Computed values

Formula & Case & Theory & Remark & Result \\
\hline
COH* → CO* + H* on the Si-terminated NiSi₂(111) surface & - & r2SCAN+rVV10//rev-vdW-DF2 & the same calculation in rev-vdW-DF2 missed its lab check & activation energy from the adsorbed reactant 0.57 eV \\
surface reaction HCN_ads → CH_ads + N_ads on single-crystal Ru(10-11) & - & RPBE//rev-vdW-DF2 & - & activation energy from the adsorbed reactant 0.87 eV; saddle-point energy with respect to the gaseous reactant -0.73 eV \\
the reaction SiClI2* → SiI2* + Cl* on Si-terminated C49-TiSi2(021) (axes a < c < b) & - & RPBE//rev-vdW-DF2 & the surface itself rearranges; an adsorbate has partly split; the barrier may be far too high, as the path may not begin at the reactant's lowest pose & activation energy from the adsorbed reactant 0.37 eV \\
the reaction CO2* → CO* + O* on Ir(111) precovered with 5.8 O per nm² & 1.03 nm² cell & RPBE//rev-vdW-DF2 & the barrier may be too high, as the path starts above the reactants' lowest state; the reactant is unbound in this method, so this means little & activation energy from the adsorbed reactant 1.36 eV \\
N$_2$H$_4$* dissociation to NH$_2$NH* + H* at the (111) surface of molybdenum & - & rev-vdW-DF2 & this method missed its lab check & activation energy from the adsorbed reactant 0.46 eV; saddle-point energy with respect to the gaseous reactant -1.01 eV \\
CH₂N* → CH₂* + N* on the Al-terminated RuAl(100) surface & - & rev-vdW-DF2 & this method missed its lab check & activation energy from the adsorbed reactant 1.71 eV \\
reaction CuCl* → Cu* + Cl* on Al-terminated θ-CuAl2(001) precovered with 2.7 Al per nm² & 1.46 nm² cell & rev-vdW-DF2 & this method missed its lab check on clean surfaces' barriers; the surface itself rearranges; an adsorbed state may be short-lived; the saddle has no imaginary mode on a rigid slab & activation energy from the adsorbed reactant 0.06 eV \\
elementary step Ir(CH₂CHCH₂)(CO)* → Ir(CH₂CHCH₂)* + CO* on IrAl(110) with mixed Al/Ir termination & - & RPBE//rev-vdW-DF2 & - & activation energy from the adsorbed reactant 0.59 eV \\
SiHBr* → SiH* + Br* on the Si-terminated Mo₃Si(110) surface & - & RPBE//rev-vdW-DF2 & - & activation energy from the adsorbed reactant 0.44 eV \\
CNH₂(ads) → NH₂(ads) + C(ads) on mixed-terminated (Hf/N) HfN(100) & - & r2SCAN+rVV10//rev-vdW-DF2 & the same calculation in rev-vdW-DF2 missed its lab check; the program warned about an electronic state & activation energy from the adsorbed reactant 0.51 eV \\
reaction Rh(acac)(CO)2* → Rh(CH3C(O)CHC(CH2)O)(CO)2* + H* on Rh(111) precovered with 23.5 B per nm² & 1.57 nm² cell, acac: acetylacetonate & RPBE//rev-vdW-DF2 & the surface itself rearranges; the layer has a lower arrangement that the search missed; the barrier may be too high, as the path starts above the reactants' lowest state; the search may have missed a lower arrangement of the layer & activation energy from the adsorbed reactant 2.31 eV \\
loss of one O atom from adsorbed MoOBr₂ to the surface, forming MoBr₂* and O*, on Si-terminated MoSi₂(112) in the tetragonal phase & - & rev-vdW-DF2 & this method missed its lab check & activation energy from the adsorbed reactant 0.28 eV \\